Calculated properties

SrCaMgBi2 [Cmc21]
functional: r2SCAN+rVV10 and r2SCAN
most intense Raman peak: 60 1/cm
area % of the strongest Raman peak: 22
absolute Raman scattering efficiency of the strongest line: 2300 ×10⁻⁹ per cm per sr
total Raman scattering efficiency S: 11000 ×10⁻⁹ per cm per sr
mean optical dielectric constant: 10.67